* BrClH2O2Sr2 (P3m1): MACE-MPA-0 (machine-learned potential) isotropic shear modulus μ (Hill approximation) 14.72 GPa, E_VRH 38.57 GPa, C11 62.10 GPa, C12 25.31 GPa, C13 19.84 GPa, C33 52.60 GPa
* AlGaSe3 (Pmm2), SL with (m, n) = (1, 1): PET-MAD-S 1.6 (machine-learned potential) isotropic shear modulus μ (Hill approximation) 21.73 GPa, E_VRH 53.33 GPa, ν_H 0.227, isotropic aggregate V_P 3.748 km/s, transverse acoustic velocity v_T in polycrystalline form 2.228 km/s, Debye temperature from elastic constants 250.2 K
* GeS2 (germanium(IV) sulfide) (I-42d): DFT-PBEsol isotropic shear modulus μ (Hill approximation) 14.24 GPa, E_VRH 35.04 GPa, C11 41.65 GPa, C12 -1.35 GPa, C13 23.40 GPa, C33 41.21 GPa; vs experiment: GeS2 (amorphous): shear modulus = 6.06 GPa (glass, listed for glass transition range), Young's modulus = 20 GPa
* Cr3Cu (Pm-3n): SevenNet-0 (machine-learned potential) isotropic shear modulus μ (Hill approximation) 61.86 GPa, E_VRH 170.4 GPa, C11 341.6 GPa, C12 176.5 GPa, C44 50.92 GPa, maximum zone-centre vibrational frequency of the computational cell 280.0 1/cm
* O4RuW (P-421m), SL with (m, n) = (2, 2): PET-OMat-S (machine-learned potential) isotropic shear modulus μ (Hill approximation) 101.9 GPa, E_VRH 267.0 GPa, ν_H 0.310, isotropic aggregate V_P 6.588 km/s, transverse acoustic velocity v_T in polycrystalline form 3.455 km/s, Debye temperature from elastic constants 512.5 K
* Au2Li2SSe (Amm2), SL with (m, n) = (1, 1): PET-OMAD-S (machine-learned potential) isotropic shear modulus μ (Hill approximation) 9.31 GPa, E_VRH 25.08 GPa, maximum zone-centre vibrational frequency of the computational cell 414.5 1/cm, ν_H 0.346, isotropic aggregate V_P 2.528 km/s, transverse acoustic velocity v_T in polycrystalline form 1.225 km/s
* CaSi4U (I-4m2), SL with (m, n) = (1, 1): PET-OMat-S (machine-learned potential) isotropic shear modulus μ (Hill approximation) 41.82 GPa, E_VRH 107.7 GPa, maximum zone-centre vibrational frequency of the computational cell 459.9 1/cm, ν_H 0.288, isotropic aggregate V_P 4.953 km/s, transverse acoustic velocity v_T in polycrystalline form 2.704 km/s
* LuScNAs (P2/m), 1 + 1 superlattice: PET-OMat-S (machine-learned potential) isotropic shear modulus μ (Hill approximation) 69.21 GPa, E_VRH 173.6 GPa, ν_H 0.254, isotropic aggregate V_P 5.237 km/s, transverse acoustic velocity v_T in polycrystalline form 3.006 km/s, Debye temperature from elastic constants 388.6 K